Compound; Symmetry; System; experimental value; Theory; Remark; Result
indium gallium phosphide In2Ga5P7; No. 44; -; -; TPSS; doubtful: it includes the strain energy of another functional's geometry; ΔHf -0.34 eV per atom
Sc2OSSe(11-20); No. 186; t_film = 3.6 Å; -; PBEsol; -; ionization potential (IP) 5.94 eV
cubic ZnS(110); -; t_film = 11.4 Å; -; LDA; doubtful: it includes the strain energy of another functional's geometry; surface energy σ 0.76 J/m²
InGaSe2; R3m; sheet, 1 layer; -; PBE+D3(BJ); -; cleaving energy 0.32 J/m²
pyrite-type RhTe2; -; iodine substitutional on tellurium, on 1 of 16 sublattice sites; -; r²SCAN; -; "lattice parameter along the a axis 6.520 Å; mean dopant-site bond length (CN = 4) 2.881 Å; relative change in volume per atom 0.823 %"
copper indium aluminum oxide Cu2InAlO4; No. 164; -; -; PBEsol; -; "C33 438.7 GPa; C44 25.48 GPa"
alpha-quartz SiO2(0001); No. 154; t_film = 9.1 Å; SiO2 (amorphous): ionisation energy 9.4 eV; PBEsol; -; ionization potential (IP) 8.36 eV
intermetallic RuCoNiCu(100); No. 119; t_film = 7.1 Å; -; LDA; -; average DOS within approximately ±0.2 eV of the Fermi level 1.629 states/eV per atom
Ba2PdO3; Immm; (010) surface, 6.2 Å film; -; PBE; -; "mean nearest-neighbour (NN) spacing 2.266 Å; separation of the film's two opposite outermost atomic planes 4.186 Å; shortest interatomic distance 2.066 Å"
WSeS; C2/m; sheet, 2 layers; -; optB86b-vdW; -; electron affinity 3.95 eV
B1 GeC(001); -; t_film = 6.5 Å; -; r²SCAN; -; surface energy σ 0.86 J/m²
strontium tin sulfide SrSnS3; No. 62; -; -; PET-OMAD-S+D3(BJ) (machine-learned potential); -; volume 21.2 A^3/atom
L10 AuCu; P4/mmm; (110) surface, 8.0 Å film; -; RPBE; doubtful: it includes the strain energy of another functional's geometry; surface energy σ 1.15 J/m²
alpha-Fe2O3; R-3c; -; ordered moment 5 μB (α, corundum, for Fe, approximate, neutron diffraction); optB86b-vdW; -; "average DOS within approximately ±0.2 eV of the Fermi level 1.333 states/eV per atom; spin polarisation in the vicinity of the Fermi level -32.73 %; largest atomic spin magnetic moment 3.017 μ_B"
4H-SiC; P63mc; (10-10) surface, 8.1 Å film, hydrogen-capped; -; PBE; -; "film thickness t between the outermost non-hydrogen atom centers 7.115 Å; minimum interatomic distance excluding H atoms 1.883 Å"
intermetallic Mn2CuAuIn8; No. 89; -; -; PBE; not the ground state; "average DOS within approximately ±0.4 eV of the Fermi level 0.609 states/eV per atom; spin polarisation in the vicinity of the Fermi level -27.50 %; largest atomic spin magnetic moment 3.337 μ_B; ΔH_mix relative to MnCuIn4 (I422) and MnAuIn4 (I422) -0.324 meV/atom"